Calculated properties

[MACE-MPA-0 (machine-learned potential)] PtSi (platinum silicide) (Pm-3m, #221): energy relative to the Pnma structure = 467.4 meV/atom
[MACE-MPA-0 (machine-learned potential)] B20 NiSi (P213): energy relative to the Pnma structure = 53.20 meV/atom
[r²SCAN] IrS2 (iridium disulfide) (P-3m1, #164) (remark: doubtful: it includes the strain energy of another functional's geometry): energy relative to the Pnma structure = 149.4 meV/atom
[PET-MAD-S 1.6 (machine-learned potential)] SnSe (P63/mmc) (remark: doubtful: it includes the strain energy of another functional's geometry): energy relative to the Pnma structure = 90.02 meV/atom
[GGA-PBE] GeS (germanium monosulfide) (P63/mmc, #194) (remark: doubtful: it includes the strain energy of another functional's geometry): energy relative to the Pnma structure = 114.9 meV/atom
[MACE-MPA-0 (machine-learned potential)] LiMnPO4 (Fdd2) (remark: not the ground state): energy relative to the Pnma structure = 42.30 meV/atom
[GGA-PBE] CaF2 (calcium fluoride) (Pmc21, #26): energy relative to the Pnma structure = 129.9 meV/atom
[r²SCAN] SnS (tin monosulfide) (P63/mmc, #194) (remark: doubtful: it includes the strain energy of another functional's geometry): energy relative to the Pnma structure = 176.8 meV/atom